DFT results

Crystal, Space group, Method, Result
Zn3IrMg2, R-3m, DFT-r2SCAN, mean Bader charge on magnesium atoms 1.58 e; mean Bader charge on iridium atoms -2.26 e; mean Bader charge on zinc atoms -0.30 e
Nb3CrBa4O12, Im-3m, r²SCAN+U, mean Bader charge on barium atoms 1.57 e; mean Bader charge on chromium atoms 1.86 e; mean Bader charge on niobium atoms 2.59 e; mean Bader charge on oxygen atoms -1.33 e
KPuV2O8, C2/m, r²SCAN+U, mean Bader charge on potassium atoms 0.91 e; mean Bader charge on plutonium atoms 2.75 e; mean Bader charge on vanadium atoms 2.28 e; mean Bader charge on oxygen atoms -1.03 e
Mo3Tb2Si4, P2_1/c, DFT-r2SCAN, mean Bader charge on terbium atoms 1.41 e; mean Bader charge on molybdenum atoms 0.21 e; mean Bader charge on silicon atoms -0.86 e
La4GeBi2Se, P2/m, r²SCAN+rVV10, mean Bader charge on lanthanum atoms 1.56 e; mean Bader charge on germanium atoms -1.82 e; mean Bader charge on bismuth atoms -1.51 e; mean Bader charge on selenium atoms -1.40 e
PtIrLa4I2, P2/m, r²SCAN+rVV10, mean Bader charge on lanthanum atoms 1.45 e; mean Bader charge on iridium atoms -2.13 e; mean Bader charge on platinum atoms -2.02 e; mean Bader charge on iodine atoms -0.82 e
ReTe2Cl4, I-4, r²SCAN+rVV10, mean Bader charge on rhenium atoms 0.60 e; mean Bader charge on tellurium atoms 0.71 e; mean Bader charge on chlorine atoms -0.51 e
Au3NiY4, Pmm2, DFT-r2SCAN, mean Bader charge on yttrium atoms 1.67 e; mean Bader charge on nickel atoms -1.43 e; mean Bader charge on gold atoms -1.76 e